Calculated properties

compound, case, method, remark, result
the gas-phase reaction Ir(allyl)(CO)3 → Ir(allyl)(CO)2 + CO, -, a collision-limit estimate on CCSD(T)//PBE0-D3(BJ), not checked against measurements, upper bound on log10(k∞/s⁻¹) at 200 °C 11.1; upper bound on log10(k∞/s⁻¹) at 300 °C 12.3; upper bound on log10(k∞/s⁻¹) at 400 °C 13.1
gas-phase reaction Ta(NtBu)(OEt)3 → Ta(NtBu)(OEt)2 + OEt, -, a collision-limit estimate on PBE0-D3(BJ), not checked against measurements, upper bound on log10(k∞/s⁻¹) at 200 °C -28.8; upper bound on log10(k∞/s⁻¹) at 300 °C -20.0; upper bound on log10(k∞/s⁻¹) at 400 °C -13.8
gas-phase reaction Zr(MeCp)2Me(OMe) → Zr(MeCp)2(OMe) + Me, -, a collision-limit estimate on ωB97M-V//PBE0-D3(BJ), not checked against measurements, upper bound on log10(k∞/s⁻¹) at 200 °C -9.2; upper bound on log10(k∞/s⁻¹) at 300 °C -4.4; upper bound on log10(k∞/s⁻¹) at 400 °C -1.0
gas-phase reaction SbEt2 → SbEt + Et, -, a collision-limit estimate on ωB97M(2)//PBE0-D3(BJ), not checked against measurements, upper bound on log10(k∞/s⁻¹) at 200 °C -4.1; upper bound on log10(k∞/s⁻¹) at 300 °C 0.0; upper bound on log10(k∞/s⁻¹) at 400 °C 2.9
the gas-phase reaction BCl(OiPr)2 → B(OiPr)2 + Cl, -, a collision-limit estimate on ωB97M-V//PBE0-D3(BJ), not checked against measurements, upper bound on log10(k∞/s⁻¹) at 200 °C -40.5; upper bound on log10(k∞/s⁻¹) at 300 °C -30.4; upper bound on log10(k∞/s⁻¹) at 400 °C -23.3
gas-phase reaction InMeCl2 → InCl2 + Me, -, a collision-limit estimate on PBE0-D3(BJ), not checked against measurements, upper bound on log10(k∞/s⁻¹) at 200 °C -9.8; upper bound on log10(k∞/s⁻¹) at 300 °C -4.9; upper bound on log10(k∞/s⁻¹) at 400 °C -1.5
gas-phase reaction ZrMeCl3 → ZrMeCl2 + Cl, -, a collision-limit estimate on r²SCAN-D4//PBE0-D3(BJ), not checked against measurements, upper bound on log10(k∞/s⁻¹) at 200 °C -37.7; upper bound on log10(k∞/s⁻¹) at 300 °C -28.1; upper bound on log10(k∞/s⁻¹) at 400 °C -21.3
the gas-phase reaction Ba(OAc)2 → Ba(OAc) + OAc, -, a collision-limit estimate on PBE0-D3(BJ), not checked against measurements, upper bound on log10(k∞/s⁻¹) at 200 °C -36.6; upper bound on log10(k∞/s⁻¹) at 300 °C -27.0; upper bound on log10(k∞/s⁻¹) at 400 °C -20.2
gas-phase reaction Zr(iBu)4 → Zr(iBu)3 + iBu, -, a collision-limit estimate on r²SCAN-D4//PBE0-D3(BJ), not checked against measurements, upper bound on log10(k∞/s⁻¹) at 200 °C -10.0; upper bound on log10(k∞/s⁻¹) at 300 °C -4.6; upper bound on log10(k∞/s⁻¹) at 400 °C -0.8
gas-phase reaction Al(vinyl)Cl2 → AlCl2 + vinyl, -, a collision-limit estimate on ωB97M(2)//PBE0-D3(BJ), not checked against measurements, upper bound on log10(k∞/s⁻¹) at 200 °C -23.9; upper bound on log10(k∞/s⁻¹) at 300 °C -16.4; upper bound on log10(k∞/s⁻¹) at 400 °C -11.2
the gas-phase reaction InCpCl2 → InCpCl + Cl, -, a collision-limit estimate on ωB97M-V//PBE0-D3(BJ), not checked against measurements, upper bound on log10(k∞/s⁻¹) at 200 °C -23.0; upper bound on log10(k∞/s⁻¹) at 300 °C -16.0; upper bound on log10(k∞/s⁻¹) at 400 °C -11.0
gas-phase reaction TiCl4(SMe2) → TiCl4 + Me2S, -, a collision-limit estimate on r²SCAN-D4//PBE0-D3(BJ), not checked against measurements; at the collision or kT/h limit, upper bound on log10(k∞/s⁻¹) at 300 °C 13.1
the gas-phase reaction Si(NMe2)2(OiPr)2 → Si(NMe2)2(OiPr) + OiPr, -, a collision-limit estimate on PBE0-D3(BJ), not checked against measurements, upper bound on log10(k∞/s⁻¹) at 200 °C -33.3; upper bound on log10(k∞/s⁻¹) at 300 °C -23.8; upper bound on log10(k∞/s⁻¹) at 400 °C -17.1
the gas-phase reaction Mg(NCO)2 → Mg(NCO) + NCO, -, a collision-limit estimate on PBE0-D3(BJ), not checked against measurements, upper bound on log10(k∞/s⁻¹) at 200 °C -30.5; upper bound on log10(k∞/s⁻¹) at 300 °C -21.9; upper bound on log10(k∞/s⁻¹) at 400 °C -15.9
the gas-phase reaction [SnEt2]2 → 2 SnEt2, -, a collision-limit estimate on ωB97M(2)//PBE0-D3(BJ), not checked against measurements, upper bound on log10(k∞/s⁻¹) at 200 °C 4.4; upper bound on log10(k∞/s⁻¹) at 300 °C 6.9; upper bound on log10(k∞/s⁻¹) at 400 °C 8.7
gas-phase reaction Ti(MeCp)F3 → Ti(MeCp)F2 + F, -, a collision-limit estimate on ωB97M-V//PBE0-D3(BJ), not checked against measurements, upper bound on log10(k∞/s⁻¹) at 200 °C -38.1; upper bound on log10(k∞/s⁻¹) at 300 °C -28.4; upper bound on log10(k∞/s⁻¹) at 400 °C -21.5
gas-phase reaction LaBr2 → LaBr + Br, -, a collision-limit estimate on ωB97M-V//PBE0-D3(BJ), not checked against measurements; spin-contaminated; a ground state's spin is unsure, upper bound on log10(k∞/s⁻¹) at 200 °C -32.7; upper bound on log10(k∞/s⁻¹) at 300 °C -24.4; upper bound on log10(k∞/s⁻¹) at 400 °C -18.5
gas-phase reaction Zr(nPr)4 → Zr(nPr)3 + nPr, -, a collision-limit estimate on ωB97M(2)//PBE0-D3(BJ), not checked against measurements, upper bound on log10(k∞/s⁻¹) at 200 °C -12.6; upper bound on log10(k∞/s⁻¹) at 300 °C -6.8; upper bound on log10(k∞/s⁻¹) at 400 °C -2.8
gas-phase reaction Co(CO)2(NO)(PMe3) → Co(CO)2(NO) + PMe3, -, a collision-limit estimate on ωB97M-V//PBE0-D3(BJ), not checked against measurements; the functionals disagree widely; spin-contaminated, upper bound on log10(k∞/s⁻¹) at 200 °C 2.5; upper bound on log10(k∞/s⁻¹) at 300 °C 5.4; upper bound on log10(k∞/s⁻¹) at 400 °C 7.5
gas-phase reaction TaF2(OH)3 → TaF2(OH)2 + OH, -, a collision-limit estimate on r²SCAN-D4//PBE0-D3(BJ), not checked against measurements, upper bound on log10(k∞/s⁻¹) at 200 °C -33.9; upper bound on log10(k∞/s⁻¹) at 300 °C -24.7; upper bound on log10(k∞/s⁻¹) at 400 °C -18.3
the gas-phase reaction SnCl2(NCMe) → SnCl2 + MeCN, NCMe: acetonitrile, a collision-limit estimate on ωB97M(2)//PBE0-D3(BJ), not checked against measurements, upper bound on log10(k∞/s⁻¹) at 200 °C 10.5; upper bound on log10(k∞/s⁻¹) at 300 °C 11.6; upper bound on log10(k∞/s⁻¹) at 400 °C 12.4
the gas-phase reaction FeF2 → FeF + F, -, a collision-limit estimate on ωB97M(2)//PBE0-D3(BJ), not checked against measurements; a ground state's spin is unsure, upper bound on log10(k∞/s⁻¹) at 200 °C -43.9; upper bound on log10(k∞/s⁻¹) at 300 °C -33.3; upper bound on log10(k∞/s⁻¹) at 400 °C -25.9
gas-phase reaction PMe2Et → PMe2 + Et, -, a collision-limit estimate on PBE0-D3(BJ), not checked against measurements, upper bound on log10(k∞/s⁻¹) at 200 °C -11.8; upper bound on log10(k∞/s⁻¹) at 300 °C -6.3; upper bound on log10(k∞/s⁻¹) at 400 °C -2.5
gas-phase reaction Ti(NMe2)3(dmp) → Ti(NMe2)3 + dmp, dmp: 3-dimethylaminopropyl, a collision-limit estimate on PBE0-D3(BJ), not checked against measurements, upper bound on log10(k∞/s⁻¹) at 200 °C -6.6; upper bound on log10(k∞/s⁻¹) at 300 °C -1.7; upper bound on log10(k∞/s⁻¹) at 400 °C 1.8
gas-phase reaction BH3(PH3) → BH3 + PH3, -, a collision-limit estimate on CCSD(T)//PBE0-D3(BJ), not checked against measurements, upper bound on log10(k∞/s⁻¹) at 200 °C 7.4; upper bound on log10(k∞/s⁻¹) at 300 °C 9.1; upper bound on log10(k∞/s⁻¹) at 400 °C 10.3
gas-phase reaction BH2(OEt) → BH(OEt) + H, -, a collision-limit estimate on ωB97M(2)//PBE0-D3(BJ), not checked against measurements, upper bound on log10(k∞/s⁻¹) at 200 °C -31.3; upper bound on log10(k∞/s⁻¹) at 300 °C -22.9; upper bound on log10(k∞/s⁻¹) at 400 °C -16.9
gas-phase reaction BH2(NH2) → BH2 + NH2, -, a collision-limit estimate on r²SCAN-D4//PBE0-D3(BJ), not checked against measurements, upper bound on log10(k∞/s⁻¹) at 200 °C -44.2; upper bound on log10(k∞/s⁻¹) at 300 °C -33.2; upper bound on log10(k∞/s⁻¹) at 400 °C -25.5
the gas-phase reaction SnH3(NEtMe) → SnH3 + NEtMe, -, a collision-limit estimate on CCSD(T)//PBE0-D3(BJ), not checked against measurements, upper bound on log10(k∞/s⁻¹) at 200 °C -9.5; upper bound on log10(k∞/s⁻¹) at 300 °C -4.6; upper bound on log10(k∞/s⁻¹) at 400 °C -1.2
gas-phase reaction Cr(C6H6)(CO)3 → Cr(CO)3 + C6H6, -, a collision-limit estimate on CCSD(T)//PBE0-D3(BJ), not checked against measurements; a ground state's spin is unsure; the program warned about an electronic state, upper bound on log10(k∞/s⁻¹) at 200 °C -18.1; upper bound on log10(k∞/s⁻¹) at 300 °C -11.3; upper bound on log10(k∞/s⁻¹) at 400 °C -6.4
gas-phase reaction WO2Cl2 → WO2Cl + Cl, -, a collision-limit estimate on PBE0-D3(BJ), not checked against measurements, upper bound on log10(k∞/s⁻¹) at 200 °C -31.6; upper bound on log10(k∞/s⁻¹) at 300 °C -23.1; upper bound on log10(k∞/s⁻¹) at 400 °C -17.1
gas-phase reaction ZnMe(NMe2) → ZnMe + NMe2, -, a collision-limit estimate on PBE0-D3(BJ), not checked against measurements, upper bound on log10(k∞/s⁻¹) at 200 °C -11.7; upper bound on log10(k∞/s⁻¹) at 300 °C -6.4; upper bound on log10(k∞/s⁻¹) at 400 °C -2.8
gas-phase reaction [Y(NCO)3]2 → 2 Y(NCO)3, -, a collision-limit estimate on r²SCAN-D4//PBE0-D3(BJ), not checked against measurements; the dimer is a loose pair, upper bound on log10(k∞/s⁻¹) at 200 °C -5.6; upper bound on log10(k∞/s⁻¹) at 300 °C -1.3; upper bound on log10(k∞/s⁻¹) at 400 °C 1.7